Computed values

DFT (LDA) run on SnCdO2 in P4mm, no. 99 finished: formation energy = -1.18 eV per atom
PET-MAD-S 1.6 (machine-learned potential) run on VZrHf2Si4 in Pmm2, no. 25 finished: formation energy = -0.43 eV per atom
r²SCAN+D3(BJ) run on Al2NP in P3m1 (remark: doubtful: it includes the strain energy of another functional's geometry) finished: formation energy = -0.82 eV per atom
DFT-PBE run on Co12Mn5Ca2 in R-3m, no. 166 finished: formation energy = 0.12 eV per atom
revPBE run on Pb2CGe in P-4m2, no. 115 finished: formation energy = 0.97 eV per atom
DFT-PBE run on TaNb3As2N2 in Cm (remark: doubtful: it includes the strain energy of another functional's geometry) finished: formation energy = -0.65 eV per atom
DFT-PBEsol run on L10 FeNi, started as Cmmm (remark: doubtful: it includes the strain energy of another functional's geometry) finished: formation energy = -0.05 eV per atom
DFT-PBE run on MgGeSi2P4 in I-4, no. 82 finished: formation energy = -0.16 eV per atom
DFT-PBEsol run on CaLiP in P-62m, no. 189 finished: formation energy = -1.06 eV per atom
SevenNet-l3i5 (machine-learned potential) run on AgCu5Al2 in Amm2 finished: formation energy = -0.14 eV per atom
PET-OMat-S (machine-learned potential) run on Be2CdTe3 in C222, no. 21 finished: formation energy = -0.18 eV per atom
AM05 run on divanadium carbide (V2C) in P-3m1, no. 164 (remark: doubtful: it includes the strain energy of another functional's geometry) finished: formation energy = -0.53 eV per atom [measured: V2C (phase not stated): formation enthalpy -146 kJ/mol (298 K)]
DFT-PBE run on Zr2CSn MAX phase finished: formation energy = -0.84 eV per atom
DFT (r2SCAN) run on ZnHg4CdSe6 in Cm, no. 8 finished: formation energy = -0.43 eV per atom
DFT-PBE run on MoNb3O8 in C222, no. 21 (remark: doubtful: it includes the strain energy of another functional's geometry) finished: formation energy = -2.29 eV per atom
vdW-DF-cx run on Pb5CdS6 in Cmm2, no. 35 (remark: doubtful: it includes the strain energy of another functional's geometry) finished: formation energy = -0.52 eV per atom